compound  space group  system  method  remark  result
AlGe2V8(001) surface  C2/m  t_film = 16.8 Å  CHGNet 0.3.0 (machine-learned potential)  -  γ_surf 1.93 J m-2
Al2AsB3P4  R3m  substitutional antimony on the phosphorus site (next to 3 B), 1-in-16 replacement  GW (G0W0@r2SCAN)  -  computed widest DOS gap near the Fermi level EF 1.345 eV; computed highest occupied to lowest unoccupied eigenvalue gap 1.345 eV
GeI3In  Cmcm  substitutional lead on the indium site, 1-in-6 replacement  HSE06  -  computed widest DOS gap near the Fermi level EF 1.889 eV; largest single-site spin moment (m_max) 0.134 μ_B
C3Nb2Ta3Ti  P3m1  -  HSE06  -  DOS within ~0.4 eV of EF 0.339 states/eV per atom
Pt5PdGe2Si  Cm  neutral Pt vacancy (site 1 of 3), 27-atom cell, from the pure elements  r2SCAN+D3(BJ)  doubtful: it includes the strain energy of another functional's geometry  formation energy 0.58 eV
Cs2AuBr7  I4/mmm  (100) surface, 4.0 Å film  HSE06  -  computed smallest valence-to-conduction band gap at the same k-point 1.710 eV
Ba3O6Sb  R-3  neutral oxygen vacancy, cell size N_atoms = 30  LDA  -  DOS within ~0.4 eV of EF 0.581 states/eV per atom
Al3Fe4Si  P4/mmm  -  PET-OMat-S (machine-learned potential)  -  GH 98.49 GPa; VRH-averaged elastic modulus E 249.7 GPa; stiffness matrix element C11 264.2 GPa; stiffness matrix element C12 143.8 GPa; stiffness matrix element C13 133.4 GPa; stiffness matrix element C33 261.9 GPa